Simulation summary

Formula & Symmetry & Case & Method & Remark & Result \\
\hline
Ti2Ag & I4/mmm & (101) surface, 5.6 Å film & HSE06 & - & mean density of states in a window of roughly ±0.2 eV centred on EF 0.717 states/eV per atom \\
ytterbium nickel phosphide YbNi₂P₂ & I4/mmm & (1 0 0) face, 11.5 Å film & HSE06 & doubtful & mean density of states in a window of roughly ±0.2 eV centred on EF 0.308 states/eV per atom \\
ordered Zr₀.₄Ti₀.₆C(0 1 0) surface & Immm & 8.9 Å film & r2SCAN & - & mean density of states in a window of roughly ±0.2 eV centred on EF 0.154 states/eV per atom \\
Ti-Co-Al compound TiCoAl₄ & Amm2 & (0 1 0) face, 3.9 Å film & r2SCAN & - & mean density of states in a window of roughly ±0.2 eV centred on EF 0.643 states/eV per atom \\
ruthenium palladium arsenide RuPdAs & F4̄3m & (1 1 0) face, 8.1 Å film & r2SCAN & - & mean density of states in a window of roughly ±0.2 eV centred on EF 0.574 states/eV per atom \\
platinum silicide Pt₂Si₃ & P6₃/mmc & (101̄0) face, 6.8 Å film & r2SCAN & - & mean density of states in a window of roughly ±0.2 eV centred on EF 0.549 states/eV per atom \\
Ag-Sn compound Ag₃Sn & Imm2 & - & HISS & - & mean density of states in a window of roughly ±0.2 eV centred on EF 0.235 states/eV per atom; mean Fermi speed 11.69 10⁵ m/s \\
Sr-Ca-Cu compound SrCa₂Cu₉ & C2/m & (1 0 0) face, 12.6 Å film & optB88-vdW & doubtful: the k-mesh, or the interpolation on it, may be too coarse & mean density of states in a window of roughly ±0.2 eV centred on EF 0.382 states/eV per atom \\
Ti-Ta-Nb-Ru compound Ti₂Ta₂NbRu₅ & P4/mmm & - & HISS & - & mean density of states in a window of roughly ±0.2 eV centred on EF 0.294 states/eV per atom \\
calcium palladium antimonide Ca₂Pd₆Sb & C2/m & - & r2SCAN-L & - & mean density of states in a window of roughly ±0.2 eV centred on EF 0.483 states/eV per atom \\
Rh-Pt compound Rh₅Pt₃ & P4/mmm & - & vdW-DF3-opt1 & - & mean density of states in a window of roughly ±0.2 eV centred on EF 1.696 states/eV per atom \\
Ge2 Ir1 La1 Si1 & I4mm & - & r2SCAN & - & mean density of states in a window of roughly ±0.2 eV centred on EF 0.306 states/eV per atom \\
Ti-Co-Al compound TiCo₂Al₃ & P4/mmm & (1 1 0) face, 7.9 Å film & r2SCAN & - & mean density of states in a window of roughly ±0.2 eV centred on EF 0.421 states/eV per atom; spin polarisation in the vicinity of the Fermi level 2.63 %; max. atomic spin moment ms 1.257 μ_B \\
ZrPt7Ge2 & I4/mmm & (100) surface, 8.0 Å film & PBEsol & - & mean density of states in a window of roughly ±0.2 eV centred on EF 0.473 states/eV per atom \\
rubidium mercury oxide Rb₄Hg₂O & C2/m & - & vdW-DF3-opt2 & doubtful & mean density of states in a window of roughly ±0.2 eV centred on EF 0.334 states/eV per atom \\
Au5In & P2/m & (110) surface, 8.5 Å film & PBEsol & doubtful: the cells may differ in a second way, such as a distortion that only some of them made, so their differences needn't come from the stated change & mean density of states in a window of roughly ±0.2 eV centred on EF 0.356 states/eV per atom \\